vanadium nitride (P-6m2), Sc solute, rich limits set by the pure elements or spontaneous vacancies, ignoring other compounds / PBEsol on r2SCAN geometries (remark: the same calculation in r2SCAN missed its lab check; this route is in doubt) / equilibrium activation energy of diffusion by V vacancies, from its most stable site (V-rich): 6.85 eV / equilibrium activation energy of diffusion by V vacancies, from its most stable site (N-rich): 4.09 eV